First-principles data

At the HSE06 ΔSCF level, an O atom (bonded to 1 Si at 1.67 Å, 1 Zn at 1.89 Å and 1 In at 2.08 Å; 2.6 Å from the defect's centre; 0.5 Å into the amorphous SiO2 from the interface) at an O vacancy with added 2 F (charge 0; 1.8 Å into the amorphous SiO2 from the interface) in a stack of bilayer model 2 of a-SiO2 on top of a-InGaZnO4 (remark: atoms' shifts narrowly missed their lab check; one small model of the interface; includes this model's interface dipole) shows an O 1s CLS vs. mean BE inside defect-free a-InGaZnO4 of 0.57 eV.
According to RPBE//rev-vdW-DF2, *CH3OH + *I → *CH3O + *HI on Mo(111) (remark: the top lies below the separated reactants or products) has an E_act vs. separately adsorbed reactants of 1.35 eV.
At the G0W0@ωB97X-D3(BJ)//ωB97X-D3(BJ) level, gaseous SiH3 (name: silyl radical) (remark: not checked against measurements) shows an EB of occupied level 1 (numbered from the HOMO, degenerate levels grouped) of 9.0 eV, an EB of occupied level 2 (numbered from the HOMO, degenerate levels grouped) of 13.0 eV, an EB of occupied level 3 (numbered from the HOMO, degenerate levels grouped) of 17.7 eV and an EB of occupied level 4 (numbered from the HOMO, degenerate levels grouped) of 18.3 eV.
At the r2SCAN + harmonic transition-state theory level, B migration by the interstitial mechanism in TiSi2 [Cmcm] (on the way B takes a site of Si and pushes that atom out, in the fastest direction, along [001], under 1 bar each of B2H6 and H2, as if the solution stayed dilute and no compound formed) (remark: not checked against measurements; one hop wasn't confirmed by a DFT saddle, so a barrier may be higher; reaching this path from the most stable site may cost more) shows a log10 permeability in atoms/(m·s) at 100 °C of -21.6, a log10 permeability in atoms/(m·s) at 400 °C of 0.2 and a log10 permeability in atoms/(m·s) at 800 °C of 10.4.
At the ωB97M-V//ωB97X-D3(BJ) level, the gas-phase dissociation Sn(Me-amd)2 → Sn(Me-amd) + Me-amd (Me-amd: N,N'-dimethylacetamidinato) (remark: not checked against measurements) shows a bond dissociation energy (BDE) at 0 K of 3.12 eV.
According to DFT (r2SCAN), an O atom (of a hydroxyl; neighbours Zn at 1.96 Å (which has 3 O), Zn at 2.13 Å (4 O), Zn at 2.25 Å (4 O); H at 0.984 Å; 0.98 Å from the defect) at an O vacancy holding two H (charge +2; as one H on metal and a hydroxyl; the missing O was bonded to 1 Ga and 2 Zn; nearest metals Ga at 1.7 Å, Zn at 2.1 Å, Zn at 2.1 Å, Zn at 2.9 Å and Zn at 3.8 Å) in amorphous oxide of Ga and Zn in the atomic ratio 1:1 (remark: such values missed their lab check; a learned potential made the glass) has a C_Q(¹⁷O) of -4.73 MHz and an electric field gradient asymmetry parameter of 0.50.
According to r2SCAN+rVV10, the band of the Si-O stretch of OH bonded to Si (mixed with the motion of the slab's own bonds; one mode per cell) at the reacting site after the step O-H* + (O)2HfCl2* → (O)3HfCl* + HCl (earlier: HfCl4 binds at O-H and loses Cl as HCl, then the grafted group loses Cl as HCl to another O-H) on amorphous SiO2 slab bearing 4.1 OH per square nanometer of surface (1.5 nm² cell) (remark: one small patch, and a learned potential made the glass; the product may have lower forms) has a contribution of the assigned motion to the band of 77 %.
According to optB88-vdW//rev-vdW-DF2, CH3* on Ru(0001) at an acac precoverage of 2.5 nm⁻² (1.59 nm² cell, acac: acetylacetonate) (remark: the same calculation in rev-vdW-DF2 missed its lab check on clean surfaces; the clean surface's cell may differ in width) has a weakening of adsorption relative to the clean surface (positive if weaker) of 0.03 eV.
According to r2SCAN+rVV10, the reaction MgCl2(THF)2* + 2 H* (on O) → Mg vacancy holding 2 H + MgCl2(THF)2(g) at a top Mg atom (originally bonded to 5 O) on clean MgO(100) (1.41 nm² cell) (remark: not checked against measurements; a state may be metastable) has an energy change on desorption of the etch product of 2.45 eV.
According to RPBE on r2SCAN+rVV10 geometries, single V atom on S-deficient freestanding monolayer 1T-ZrS2, with a closest pair of S atoms removed from the top and bottom surfaces (remark: the same calculation in r2SCAN+rVV10 missed its lab check; includes a lasting relaxation of the sheet; the empty opening is metastable) has a binding energy at the most stable site, relative to the free atom (positive = bound) of 3.97 eV, a relative energy of the permeation transition state (reference: isolated atom) of -2.50 eV, an energy of the lowest-energy site referenced to the adatom on the pristine sheet of -0.30 eV and an energy of the penetration transition state referenced to the adatom on the pristine sheet of 1.17 eV.
According to HSE06 ΔSCF on r2SCAN geometries, an interstitial Ag atom in 4H-CSi (4H polytype, charge +1, atom: Si with 4 C at 1.80 to 2.07 Å and 1 Ag at 2.26 Å, 2.3 Å from the defect) (remark: such values missed their lab check; the frozen core may make Si's shifts 10 to 20% too large) has a silicon 2p core-electron binding energy minus its value at the same site in the defect-free lattice of 0.80 eV and a Si 2p core-level shift with respect to the site-averaged pristine bulk value of 0.82 eV.
According to HSE06 + a hydrogenic model with r2SCAN's band mass, an interstitial Au atom in rutile GeO2 (remark: a lower state may be missing; spin-orbit coupling matters here, and is left out; not converged with the cell's size; less sure for a partly filled d or f shell; the host's gap may be too narrow; this method missed its lab check) has a (+1/0) level relative to the valence band maximum of 3.75 eV and a (+1/0) level's depth below the conduction band minimum of 0.02 eV.
According to r2SCAN with semicore states, an O atom (bonded to 2 In and 2 Ga at 1.90 to 2.22 Å) in amorphous oxide of In and Ga in the atomic ratio 2:1 (defect-free, quenched sample 4) (remark: such values missed their lab check; a learned potential made the glass) has a C_Q(¹⁷O) of 1.45 MHz.
According to HSE06+D3(BJ), a Se vacancy with added F near the interface of h-BN on monolayer WSe2 (1.6 Å into the monolayer WSe2 from interface 1) (remark: one site in one model; one charge is only metastable; includes a wider rearrangement of the stack; this method missed its lab check) has a (-1/-2) charge transition level above the VBM of monolayer WSe2 of 2.00 eV.
At the optB86b-vdW level, a bilayer of GaSe-type Ga2SSe (Se-Ga-Ga-S from the bottom) on SnS2 in AbC CaaC stacking (sites lettered from the bottom, anions in capitals, strained to a common lattice) (remark: not checked against measurements) shows an electrostatic potential step Δφ across the slab (vacuum above minus below) of -232.9 mV.
At the r2SCAN+rVV10 level, the band of the Ge-H stretch of GeH bonded to Ge and two Si (one mode per cell) at the reacting site before the step Br* + H* → HBr(g) (at the two atoms of one dimer (Ge-Br and Ge-H)) on Si(001)-(2×1) slab with the remaining surface sites passivated by hydrogen (2.4 nm² cell) shows a mean length of the bonds involved in the stretch of 1.536 angstrom and a longitudinal Cartesian force constant between the bonded atoms of 15.4 eV/Å².
At the hybrid DFT (HSE06) level, an interstitial Li atom adjacent to Mg substituting for Hf in monoclinic HfO2 (charge 0, spin 1/2, about C1 symmetry, nucleus: O with 1 Li at 2.18 Å, 2 Hf at 2.18 to 2.25 Å and 1 Mg at 2.26 Å, with the most spin) (remark: this charge is never the stable one) shows a p-projected spin magnetization within the atom's PAW sphere of 0.660 electrons.
According to r2SCAN molecular dynamics, a lattice O atom given an initial recoil energy in GaInO4Zn (layered, Ga/Zn-ordered structure, axes b < a < c, bonded to 2 Ga and 2 Zn, 182-atom cell at 0 K, kicked about 3° off [010], 33° from pointing at a bonded neighbour, on a line that passes 0.2 Å from the O atom 3.3 Å ahead) (remark: this method missed its lab check in oxides; may be off, as a trajectory didn't conserve energy well; may depend on the k-points and the cell's size; from the kinematics of one head-on collision with a free atom) has a minimum incident H ion energy to transfer the threshold displacement energy (any surviving defect) of 73.5 eV, a minimum incident He ion energy to transfer the threshold displacement energy (any surviving defect) of 25.6 eV, a minimum incident B ion energy to transfer the threshold displacement energy (any surviving defect) of 17.0 eV, a minimum incident F ion energy to transfer the threshold displacement energy (any surviving defect) of 16.5 eV, a minimum incident Ar ion energy to transfer the threshold displacement energy (any surviving defect) of 20.1 eV and a minimum incident As ion energy to transfer the threshold displacement energy (any surviving defect) of 28.3 eV.
According to rev-vdW-DF2, CCC adsorbed on Al/Cu-terminated θ-CuAl2(101) (remark: the surface itself rearranges) has a net QTAIM charge on the adsorbate of -2.75 e, a work function change upon adsorption at one adsorbate per 1.41 nm² of 0.17 eV and a highest harmonic wavenumber of the adsorbate of 1720 cm⁻¹.
According to DFT (r2SCAN), a (21-31) twin in hexagonal close-packed zirconium (remark: not checked against measurements; r2SCAN puts another bulk phase lower; may depend on the cell's size; the boundary is a wide layer) has a work of separation from the relaxed surface energies of the pristine crystal of 2.97 J/m2.
At the ωB97M-V/SMD//B3LYP-D4 level, the combined attack of HF and H3O⁺ on a Si(OH)3-OSi(OH)2F cluster representing SiO2 with Si–O bond rupture in aqueous medium (3 further explicit waters, etchant at 1 mol/L, its parts already together, associative path) (remark: this method missed its lab check; a lower path may exist) shows a gas-phase electronic energy term in the Gibbs free energy barrier ΔG‡ at 25 °C of -82.8 kJ/mol, a continuum solvation contribution to the Gibbs energy of activation at 25 °C of 54.6 kJ/mol, a ZPE correction to the activation free energy at 25 °C of 22.8 kJ/mol, a thermal enthalpy term ΔH‡_therm of the Gibbs energy of activation at 25 °C of -6.9 kJ/mol and an entropic contribution (−TΔS‡) to the Gibbs free energy of activation at 25 °C of 72.2 kJ/mol.
According to rev-vdW-DF2, an ordered monolayer of the thiol C11H22S (R-SH → RS* + ½ H2, R = undec-10-enyl) on bare RuAl(110) (3.19 molecules per nm², 2 per cell) (remark: this kind of calculation missed its lab check; r2SCAN+rVV10's magnetism here may be an artefact; such changes were mostly too negative) has a work function difference (coated minus uncoated) of -0.93 eV.
At the DD-RSH-CAM level, Sr substituting for Y in monoclinic Al3N4Y [Cm] (an ordered alloy) (remark: this method missed its lab check on levels) shows a ZPL of the conduction-band-to-defect transition (initial charge state 0) of 2.65 eV, an E_rel (e⁻ capture at q = 0) of 0.88 eV, an average phonon energy ⟨ħω⟩ for electron trapping at a defect of charge 0 of 67 meV, a HR factor S, lower limit (e⁻ capture, charge state 0) of 13.2, a classical energy barrier to non-radiative electron capture by the defect in charge state 0 of 0.89 eV and an emission peak energy for radiative electron capture in charge state 0 of 1.77 eV.
According to PBEsol (partly with r2SCAN force constants) + T-matrix and Boltzmann transport, Mn substituting for Zn in wurtzite OZn (neutral, 5 unpaired electrons, 1e20 defects/cm³, averaged over directions) (remark: the same calculation in r2SCAN missed its lab check; leaves out scattering by the defect's spin or reorientation) has a phononic thermal conductivity kph at 200 K of 68.5 W m⁻¹ K⁻¹, a phononic thermal conductivity kph at 400 K of 29.7 W m⁻¹ K⁻¹ and a phononic thermal conductivity kph at 600 K of 17.9 W m⁻¹ K⁻¹.
At the r2SCAN+rVV10//rev-vdW-DF2 level, CH3 adsorbed on Si-terminated NbSi2(10-12) precovered with 5.2 I per nm² (1.53 nm² cell) (remark: the same calculation in rev-vdW-DF2 missed its lab check on clean surfaces) shows a chemisorption or physisorption energy (negative if bound) of -2.48 eV and a weakening of adsorption relative to the clean surface (positive if weaker) of 0.04 eV.
At the binary-encounter-Bethe (BEB) theory on G0W0 levels//ωB97X-D3(BJ) level, gaseous InEt(hmds) (name: (bis(trimethylsilyl)amido)(ethyl)indium) (remark: not checked against measurements) shows a total ionization cross section at an incident electron energy of 8 eV of 0.172 Å², a total ionization cross section at an incident electron energy of 10 eV of 0.854 Å², a total ionization cross section at an incident electron energy of 12 eV of 2.37 Å², a total ionization cross section at an incident electron energy of 15 eV of 6.68 Å², a total ionization cross section at an incident electron energy of 20 eV of 16.0 Å² and a total ionization cross section at an incident electron energy of 30 eV of 28.7 Å².
According to binary-encounter-Bethe (BEB) theory on G0W0 levels//ωB97X-D3(BJ), gaseous Rh(C2H4) (name: (ethylene)rhodium) (remark: not checked against measurements) has a total ionization cross section at an incident electron energy of 8 eV of 0.229 Å², a total ionization cross section at an incident electron energy of 10 eV of 1.44 Å², a total ionization cross section at an incident electron energy of 12 eV of 2.83 Å², a total ionization cross section at an incident electron energy of 15 eV of 4.89 Å², a total ionization cross section at an incident electron energy of 20 eV of 7.96 Å² and a total ionization cross section at an incident electron energy of 30 eV of 11.8 Å².
At the hybrid DFT (HSE06) level, oxygen vacancy in amorphous SnO2 (remark: a learned potential made the glass; not checked against measurements) shows an inter-site standard deviation of the lowest single-step vacancy migration energy, charge +2 of 0.43 eV.
At the DFT (r2SCAN) level, a vacancy of Sc in cubic Sc2O3 [Ia-3] (on the Sc site with 6 O neighbours at a mean 2.12 Å, net spin 0 μB at charge +1 and 1 μB at charge 0) (remark: the spin is unsure; may be a broken-symmetry spin state; such energies were too low in their lab check) shows a vertical PL energy, conduction band electron captured by the defect at q = +1 of 3.32 eV and a vertical photoionization energy for hole emission from charge state +1 of 1.11 eV.
At the LDA on r2SCAN+rVV10 geometries level, a free-standing (110) slab of tetragonal (P42/nmc) Hf0.5Zr0.5O2 with 6 cation layers (indexed on a 3.6 × 3.6 × 5.2 Å cell, Hf and Zr in alternate planes, with 2 H2O taken up on each face per 26 Å² cell) (remark: the same calculation in r2SCAN+rVV10 missed its lab check; the bare film is only metastable; it may have no barrier to the lower form; only metastable) shows a reaction energy per H2O taken up by the bare film (negative if exothermic) of -2.327 eV.
At the DFT (r2SCAN) level, BP (space group F-43m) doped with C to 1.3×10²¹ cm⁻³ (3.12% substitution of B) (periodic array of neutral dopants, at the undoped r2SCAN lattice) (remark: the same calculation in HSE06 missed its lab check) shows a change in the electron optical mass on including SOC (rigid bands of the undoped host filled with as many electrons) of 0.0 %.
According to hybrid DFT (HSE06), Ti substituting for Al adjacent to S substituting for N in 2H-AlN (charge 0, spin 1, about C3v symmetry, nucleus: Al with 4 N at 1.86 to 1.94 Å, 2.72 Å from the atom with the most spin, mean of 3 alike) (remark: the isotropic part lacks core polarization) has an isotropic component of the aluminum-27 hyperfine interaction of 1.75 MHz and a ²⁷Al anisotropic hyperfine constant b (A∥ = a + 2b) of 0.64 MHz.